First-principles data

Q: What does r2SCAN meta-GGA give for Bi$_{2}$O$_{6}$Ru(001) [C2/m] (Bi-terminated, with O beneath)?
A: The perpendicular relaxation of the outermost bismuth atoms away from the slab's central plane is -0.21 Å.

Task: estimate the r2SCAN meta-GGA result for the (101) surface of ZrIn2 [I41/amd] (ending in In over In, In and Zr).
Answer: perpendicular relaxation of the outermost indium atoms away from the slab's central plane -0.20 Å

Q: What does r²SCAN+U give for the (11-1) surface of V(PO4)F [C2/c] (ending in half a plane of O over P, half a plane of O and 2 O)?
A: The perpendicular relaxation of the outermost oxygen atoms away from the slab's central plane is 0.03 Å.

Task: estimate the r2SCAN meta-GGA result for the (100) surface of Sr2CuFeO3S [P4/nmm] (ending in Sr2CuFeO3S over Sr2CuFeO3S).
Answer: perpendicular relaxation of the outermost copper atoms away from the slab's central plane -0.39 Å, perpendicular relaxation of the outermost iron atoms away from the slab's central plane -0.06 Å and perpendicular relaxation of the outermost sulfur atoms away from the slab's central plane 0.13 Å

Task: estimate the r2SCAN meta-GGA result for Ca$_{3}$InMg(110) [Cmcm] (Ca-terminated, with In, Ca and Mg beneath).
Answer: perpendicular relaxation of the outermost calcium atoms away from the slab's central plane 0.07 Å

Task: estimate the r2SCAN meta-GGA result for Ca$_{2}$O$_{4}$Ru(100) [Pbca] (O-terminated, with O and Ca$_{2}$Ru beneath).
Answer: perpendicular relaxation of the outermost oxygen atoms away from the slab's central plane -0.04 Å

Task: estimate the r²SCAN+U result for CaFeGe$_{2}$O$_{6}$(010) [C2/c] (terminated by 2 O, with Ca beneath).
Answer: perpendicular relaxation of the outermost oxygen atoms away from the slab's central plane -0.01 Å

Q: What does r²SCAN+U give for CaO$_{8}$V$_{3}$(001) [C2/m] (terminated by half a layer of Ca, with O beneath)?
A: The perpendicular relaxation of the outermost calcium atoms away from the slab's central plane is -0.36 Å.

Q: What does r2SCAN meta-GGA give for the (010) surface of BaSi [Cmcm] (ending in Ba over Si)?
A: The perpendicular relaxation of the outermost barium atoms away from the slab's central plane is -0.02 Å.

Task: estimate the r2SCAN meta-GGA result for Al$_{2}$Y$_{3}$Zn$_{3}$(010) [Cmcm] (terminated by 2 Y, with 2 Zn beneath).
Answer: perpendicular relaxation of the outermost yttrium atoms away from the slab's central plane -0.21 Å

Task: estimate the r2SCAN meta-GGA result for AgF$_{6}$V(102) [P4$_{2}$/mcm] (F-terminated, with F and F beneath).
Answer: perpendicular relaxation of the outermost fluorine atoms away from the slab's central plane -0.46 Å

Q: What does r2SCAN meta-GGA give for Ni$_{2}$Sc$_{2}$Sn(201) [P4/mbm] (Ni-terminated, with Sc beneath)?
A: The perpendicular relaxation of the outermost nickel atoms away from the slab's central plane is -0.27 Å.

Q: What does r2SCAN meta-GGA give for MgS$_{4}$Yb$_{2}$(111) [Fd$\bar{3}$m] (terminated by half a layer of Yb, with Mg beneath)?
A: The perpendicular relaxation of the outermost ytterbium atoms away from the slab's central plane is -0.15 Å.

Task: estimate the r2SCAN meta-GGA result for ErSbZr(001) [I4/mmm] (Er-terminated, with Sb beneath).
Answer: perpendicular relaxation of the outermost erbium atoms away from the slab's central plane -0.22 Å

Task: estimate the r2SCAN meta-GGA result for Cr$_{2}$O$_{8}$PbRb$_{2}$(01$\bar{1}$2) [R$\bar{3}$m] (Rb-terminated, with O and O beneath).
Answer: perpendicular relaxation of the outermost rubidium atoms away from the slab's central plane -0.30 Å

Q: What does r2SCAN meta-GGA give for cubic Al$_{3}$Zr(110) (terminated by half a layer of ZrAl, with 2 Al beneath)?
A: The perpendicular relaxation of the outermost aluminum atoms away from the slab's central plane is 0.01 Å and the perpendicular relaxation of the outermost zirconium atoms away from the slab's central plane is -0.15 Å.